* InGaZnO4 in a low-density amorphous state at 4.75 g/cm³, O atom (bonded to 1 In, 1 Ga and 1 Zn; 3.31 Å from the defect) at an O vacancy holding one H (charge +1; as H on metal; the missing O was bonded to 2 In and 1 Ga; nearest metals Ga at 1.9 Å, In at 2.4 Å, In at 2.9 Å, Zn at 3.3 Å and Zn at 4.0 Å): HSE06 on r2SCAN geometries (remark: such values missed their lab check; a learned potential made the glass) C_Q(¹⁷O) 5.94 MHz